At the ωB97M-V//ωB97X-D3(BJ) level, the gas-phase dissociative ionization e⁻ + Sc(NEtMe)2(OH) → Sc(NEtMe)(OH)⁺ + NEtMe + 2 e⁻ (remark: not checked against measurements) shows a 0 K thermochemical limit for the reaction of 8.95 eV.
At the ωB97M-V/SMD//B3LYP-D4 level, the aqueous cleavage of the Si-Ge bond of SiH3-GeH3 (a cluster model of SiGe) by acid hydrolysis with H3O⁺ (3 further explicit waters, etchant at 1 mol/L, direct path with no adduct) (remark: this method missed its lab check; probably too high, as the hydronium must stay beside the bond) shows a Gibbs free energy of the reactant complex relative to the separated reactants at 25 °C of 33.7 kJ/mol, a transition-state free energy at 25 °C for silicon–oxygen bond formation, silicon–germanium bond cleavage and 2 hydrogen transfers, referenced to infinitely separated reactants of 158.7 kJ/mol and a relative Gibbs energy of the post-reaction complex (25 °C, separated reactants as zero) of -14.5 kJ/mol.
At the ωB97M-V//r2SCAN+rVV10 level, hexafluoroacetylacetone (enol) adsorbed on Si(100)-(2×1), with one NH2 and one H on each dimer, and every NH2 on the same side of the row (coverage 0.85 per nm², reacted: 1 of its O on 1 Si, 1 of its C on 1 Si, inserted into a surface bond, and in the surface 1 Si-Si bond opened) (remark: not checked against measurements; other products may be lower) shows an adsorption energy of the reacted state relative to the gas-phase molecule (negative if exothermic) of -2.00 eV.
At the DFT-r2SCAN level, a (1 0 0) slab of BaTiO3 (space group P4mm) (tetragonal perovskite structure, 15.9 Å slab, relaxed in the 1×1 cell, cut between atomic planes 1.99 Å apart, with Ti and O outermost on one side and Ba and O on the other, on the side cut with Ti and O outermost, for the O atom 2.01 Å below the outermost atom) (remark: in r2SCAN the structure is unstable, or nearly so, even before it's strained; may depend on the slab's thickness) shows an atomic displacement along the outward surface normal from the bulk-truncated position of 0.00 Å, a lateral displacement relative to the bulk-terminated position of 0.02 Å, a Bader charge of -1.27 e and a closest O-Ti contact of 1.877 Å.
At the rev-vdW-DF2//r2SCAN+rVV10 level, the reaction AsH2C(CH3)3(g) + Cl* → AsHC(CH3)3* + HCl(g) (exchange with a surface group; the molecule's H atom bonds to the surface group's Cl atom, and the rest of the molecule stays on the surface) at a surface In atom on otherwise adsorbate-free InAs(110) surface (co-adsorbed H on an adjacent As, slab supercell with 1.57 nm² surface area per side) (remark: not checked against measurements) shows a binding energy before reaction (negative if bound) of -0.90 eV and a net reaction energy including product desorption, from separated reactants to separated products of 0.64 eV.
At the harmonic transition-state theory on rev-vdW-DF2 level, the reaction cyclo[CH2CH2CH2CH2CH2]* → cyclo[CH2CH2CH2CH2CH]* + H* on Sc/Si-terminated ScSi(010) (axes c < a < b) (remark: this method missed its lab check on barriers) shows a log10 k_fwd (s⁻¹) at 200 °C of 3.6, a log10 k_fwd (s⁻¹) at 300 °C of 5.2, a log10 k_fwd (s⁻¹) at 400 °C of 6.4, a base-10 logarithm of the per-site reverse rate constant in s⁻¹ at 300 °C and unit coverages of 3.3 and a common logarithm of the reaction probability per molecule striking the surface from the gas at 300 °C of -7.0.
At the r2SCAN+rVV10 level, the band of the O-H stretch of hydrogen-bonded OH bonded to Si (one mode per cell) at the reacting site after the step O-H* + (O)2Hf(C5H5)(NMe2)* → (O)3Hf(C5H5)* + HNMe2 (earlier: HfCp(NMe2)3 binds at O-H and loses NMe2 as HNMe2, then the grafted group loses NMe2 as HNMe2 to another O-H) on a-SiO2 with 4.1 surface OH sites per nm² (in-plane cell area of 1.5 nm²) (remark: one small patch, and a learned potential made the glass; the product may have lower forms) shows an average length of the stretching bonds of 0.968 Å, an interatomic force constant along the bond axis, from the Cartesian Hessian of 46.5 eV/Å² and a d(H···O) of 1.98 Å.
At the DFT-HSE06 level, interstitial hydrogen near the interface between HfO2 and Ge(001) (0.2 Å into the Ge from interface 1, the upper (001) face of Ge against HfO2, bonded to 1 O at charge +1, bonded to 1 O at charge -1) (remark: one site in one model; its rebonding leaves an atom further out short of a bond) shows a M_tot (spin) for charge state 0 of 1 Bohr magnetons, a minimum bond length at the H atom (H–Ge bond), charge state 0 of 1.538 Å, an IAO-based partial atomic charge on H at total charge 0 of -0.07 e and a peak single-atom spin from Hirshfeld population analysis, on Ge, in the 0 charge state of 0.40 Bohr magnetons.
According to r2SCAN+rVV10, a single Cu adatom on a pseudomorphic Cu monolayer on Pt(111) (remark: the added element's arrangement is assumed) has a d_min(adatom–Cu) at the saddle point of the lowest-energy hopping path of 2.30 Å, a transition-state height above the clean surface's topmost atom, for the lowest-barrier hop of 1.60 Å, a Bader charge at the transition state for the most favourable hop of -0.02 e and an absolute Hirshfeld spin moment of the adatom at the saddle point of the easiest hop of 0.00 Bohr magnetons.
At the PBEsol ΔSCF on r2SCAN+rVV10 geometries level, an Al atom (in CH3Al; bonded to C, and to 4 W of the surface) of the adsorbed product of the step AlMe2* → AlMe* + Me* (earlier: AlMe3 monomer dissociates at its bond to Me) on pristine W(110) (surface coverage 0.88 nm⁻²) (remark: not checked against measurements; the product may have lower forms) shows a core-level Al 2p3/2 binding-energy shift (relative to Al bonded to 3 C in gaseous AlMe3, after adding the adsorbate-free surface's work function) of -2.43 eV.
At the RPBE level, diffusion of the interstitial Al along the Σ13 (510)[001] symmetric tilt grain boundary in rock-salt TiN (remark: not checked against measurements) shows a defect segregation energy with respect to bulk TiN (negative = bound) of -7.52 eV.
At the DFT-r2SCAN level, a Ga atom (neighbours O at 1.84, 1.86 and 1.89 Å; H at 1.58 Å; nearest metal Ga at 2.77 Å; 1.58 Å from the defect) at an O vacancy with one H 2.4 Å away (charge -1; as H on metal; the missing O was bonded to 2 Ga and 1 Zn; the metals nearest to the vacant site are Ga at 1.5 Å, Zn at 1.7 Å, Ga at 2.1 Å, Ga at 2.6 Å and Ga at 2.9 Å) in amorphous Ga-Zn oxide (Ga:Zn = 5:1) (remark: such values missed their lab check; a learned potential made the glass; metals trap two of the electrons) shows a NQCC C_Q for Ga-71 of 13.2 MHz and a quadrupole asymmetry parameter η of 0.46.
According to r2SCAN+rVV10 with PBEsol's Born charges and ε∞, an anatase TiO2 supercell of 16 formula units with 1 Sc and 1 P substituting for Ti (energetically most favorable arrangement found, stress-free cell (P1), referred to ideal anatase axes with a ≤ b, mechanically clamped single-domain response at 0 K) (remark: this method missed its lab check; the cell is polar, so this may be a frozen ferroelectric's response) has a ΔD/(ε_0 ΔE) along b between E = ±1 MV/cm of 61.7, an induced polarisation along the b axis at 1 MV/cm, in the stiffer sense of 5.31 μC/cm2, a stored energy density at 1 MV/cm along the b axis for the stiffer field polarity of 2.50 J/cm³, an electric-field-induced polarisation under 1 MV/cm in the more polarisable sense of the b axis of 5.44 μC/cm2 and a b-axis energy storage density (ESD) at 1 MV/cm in the softer sense of 2.56 J/cm³.
At the DFT-r2SCAN level, sodium substituting for gallium in GaAl3P4 (space group P-43m) (atomically ordered alloy) shows a d_min(Na–P), q = 0 of 2.63 Å, a Δr(Na) from the lattice site, q = 0 of 0.11 Å, a d_min(Na–P), q = -1 of 2.63 Å, a Δr(Na) from the lattice site, q = -1 of 0.23 Å, a d_min(Na–P), q = -2 of 2.59 Å and a Δr(Na) from the lattice site, q = -2 of 0.01 Å.
According to DFT-HSE06, cobalt substituting for aluminum in α-Al2O3 (space group R-3c) (total spin moment of 1 μB in the +1 charge state and 0 μB in the 0 charge state) has a (0/+1) defect level above the top of the valence band of 1.12 eV and a (0/+1) defect level below the bottom of the conduction band of 6.99 eV.
According to HSE06 on r2SCAN geometries, a Zn atom (neighbours O at 1.88, 1.93 and 2.00 Å; nearest metal Zn at 2.63 Å; 1.56 Å from the defect) at an O vacancy with one H 4.0 Å away (charge 0; as H on metal; the missing O was bonded to 1 Ga and 3 Zn; the metals nearest to the vacant site are Zn at 1.6 Å, Zn at 1.7 Å, Zn at 1.8 Å, Zn at 3.5 Å and Zn at 3.5 Å) in amorphous In-Ga-Zn oxide (In:Ga:Zn = 1:3:6) (remark: not checked against measurements; a learned potential made the glass; the isotropic part lacks core polarization; this form is never the stable one in HSE06) has an a_iso(⁶⁷Zn) of 65.2 MHz, a ⁶⁷Zn hyperfine principal value (smallest in magnitude) of 52.6 MHz, a ⁶⁷Zn HFC tensor principal value of intermediate magnitude of 60.6 MHz and a largest-magnitude principal value of the ⁶⁷Zn hyperfine tensor of 82.3 MHz.
According to ωB97X-D3(BJ), the reactant complex of the gas-phase insertion CuI + SiCl2 → Cu(SiCl2I) (singlet) has an entropy relative to the separated reactants at 298 K and 1 bar of -147.0 J/(mol K) and a Hirshfeld partial charge summed over the first reactant's atoms of -0.17 e.
At the rev-vdW-DF2 level, adsorbed AlH(CH3)Cl on θ-CuAl2(101) with mixed Al/Cu termination shows an adsorbate Al–Cl bond length of 2.32 Å and an adsorbate Al–H bond length of 1.75 Å.
At the transition-state theory on PBEsol with r2SCAN+rVV10's prefactor level, Ag/Cu(100) (single adatom, 3% biaxial tensile strain) (remark: not checked against measurements) shows a jump rate per path along the easiest diffusion direction at 25 °C of 7000 s⁻¹, a jump rate per path along the easiest diffusion direction at 100 °C of 370000 s⁻¹, a jump rate per path along the easiest diffusion direction at 250 °C of 3.3e+07 s⁻¹ and a jump rate per path along the easiest diffusion direction at 400 °C of 4.1e+08 s⁻¹.
According to r2SCAN+rVV10, the reaction Fe* + 3 F* + 2 Hacac(g) → Fe vacancy + FeF(acac)2(g) + 2 HF(g) at a top Fe atom (originally bonded to 5 F) on 5-fold site on the FeF3(01-12) surface (surface area of 1.33 nm² per cell) (remark: this method missed its lab check on which materials etch) has an energy of the overall reaction per atom removed of 3.67 eV.
At the HSE06 ΔSCF on r2SCAN geometries level, a metal with a share of the trapped electrons at interstitial H (charge -1; with two electrons trapped on metals) in amorphous Ga-Zn-O with Ga:Zn = 2:1 (remark: not checked against measurements; a learned potential made the glass; some sites aren't minima in HSE06; most sites include a lasting rearrangement of the glass) shows a Ga 2p XPS BE shift variability between sites where the probed atom is Ga (1 SD, n = 39) of 0.27 eV.
According to transition-state theory on rev-vdW-DF2//r2SCAN+rVV10, the reaction H(g) + NH2* → NH* + H2(g) (abstraction by a radical) at a surface C atom on otherwise H-terminated diamond (110) surface (co-adsorbed H on an adjacent C, slab supercell with 1.07 nm² surface area per side) (remark: r2SCAN+rVV10 missed its lab check on barriers) has a log10 of the reaction rate per free site in s⁻¹ from the gas at 1 Torr and 1100 °C of 5.5.
At the DFT-HSE06 level, an N dangling bond (backed by two Ga and one Al) with added F near the interface of Si3N4 on the polar faces of Al0.25Ga0.75N (1.0 Å into the Al0.25Ga0.75N from interface 2, the N face, (000-1), of Al0.25Ga0.75N against Si3N4) (remark: one site in one model; the defect moves or rebonds away from this site; the site was built around H, so may be tight; a lower structure may be missing; the passivant doesn't stay bonded at the defect; a nearby site is lower; a lower state of another sort isn't counted; its depth differs with its charge; not checked against measurements) shows a binding energy of F relative to an interstitial F 6.0 Å into the Al0.25Ga0.75N, E_F at the VBM of Al0.25Ga0.75N (positive = bound) of 2.07 eV.
According to DFT-r2SCAN, an O vacancy near the interface of Al2O3 on Ga-terminated GaAs(001) (0.1 Å into the amorphous Al2O3 from interface 2, the lower cation-terminated (001) face of GaAs against Al2O3, at a site bonded to 1 Al + 2 Ga) (remark: one site in one model; one charge is only metastable; the same calculation in HSE06 missed its lab check) has a (+1/0) charge transition level above the VBM of GaAs of -0.42 eV.
According to TASK, C on O's site near the interface of amorphous Al2O3 on β-Ga2O3(-201) (0.8 Å into the β-Ga2O3 from interface 1) (remark: one site in one model; a metastable level in HSE06; the defect moves or rebonds away from this site; includes a wider rearrangement of the stack; the same calculation in HSE06 missed its lab check) has an ε(+6/+5) above the β-Ga2O3 valence band maximum of 2.19 eV.
At the PBEsol on HSE06 geometries level, Nb on Hf's site next to interstitial F in monoclinic HfO2 (space group P21/c) (charge -1, spin 1/2, about C1 symmetry, nucleus: O with 3 Hf at 2.16 to 2.28 Å and 1 Nb at 2.18 Å, 2.18 Å from the atom with the most spin) shows a ¹⁷O isotropic hyperfine coupling constant of 1.73 MHz, a ¹⁷O dipolar hyperfine coupling T (A∥ = a_iso + 2T) of -4.38 MHz, an e²qQ/h for ¹⁷O of -0.93 MHz and a net spin within the atom's Voronoi cell of 0.040 electrons.
At the DFT-r2SCAN level, a Ga atom (bonded to 4 O; 3.41 Å from the defect) (the lower in coupling of 2 such) at an O vacancy with two H 4.0 and 5.8 Å away (charge +2; as one H on metal and a hydroxyl; the missing O was bonded to 3 Ga; the metals nearest to the vacant site are Ga at 2.1 Å, Ga at 2.2 Å, Ga at 2.6 Å, Ga at 2.8 Å and Ga at 3.0 Å) in amorphous In-Ga-O with In:Ga = 1:5 (remark: such values missed their lab check; a learned potential made the glass; includes a lasting rearrangement of the glass) shows a NQCC C_Q for Ga-71 of -23.3 MHz and a quadrupole asymmetry parameter η of 0.59.
At the rev-vdW-DF2 level, the band of the bend of NH bonded to three Al (the 4th highest in wavenumber of 4 such; one mode per cell) at the reacting site after the step N-H* + HfCl4 → N-HfCl3* + HCl on (10-10) face of AlN whose topmost Al atoms each carry one NH2 and whose topmost N atoms each carry one H (in-plane cell area of 0.9 nm²) (remark: the product may have lower forms) shows a harmonic wavenumber of 908 cm⁻¹.
At the DFT-r2SCAN level, Ge on La's site next to Hf on La's site in hexagonal La2O3 (space group P-3m1) (charge +2) shows a QTAIM charge of a single O atom 3.8 Å away from the defect centre of -1.40 e, an average Bader charge of 2 O atoms 4.4 Å from the defect center of -1.39 e and a QTAIM charge of a single O atom 5.2 Å away from the defect centre of -1.40 e.
According to DFT-r2SCAN, interstitial Fe in MgO (space group Fm-3m) (charge +3, 5 unpaired electrons) has a d_Fe–O (4 nearest O) of 1.82 Å, a force constant k of the Fe–O stretch (4 nearest O atoms) of 18.0 eV/Å², a d_Fe–Mg (4 nearest Mg) of 2.33 Å and a force constant k of the Fe–Mg stretch (4 nearest Mg atoms) of 8.7 eV/Å².
At the optB86b-vdW on r2SCAN geometries level, vanadium substituting for molybdenum in MoN (space group Pnma) (rich limits from the elemental reference phases or the onset of spontaneous vacancy formation, neglecting secondary compound phases) (remark: not checked against measurements; the perfect host can distort, which makes this less sure) shows a solution energy of V under Mo-rich conditions, relative to bulk V of -1.26 eV and a solution energy of V under N-rich conditions, relative to bulk V of -2.34 eV.
According to ωB97M-V//ωB97X-D3(BJ), the homogeneous gas-phase protolytic reaction between Nb(OH)2Cl3 and H2O producing Nb(OH)3Cl2 and HCl (remark: this method missed its lab check on activation energies) has an enthalpy of activation at 298 K (singlet pathway, from separated reactants) of 2.1 kJ/mol.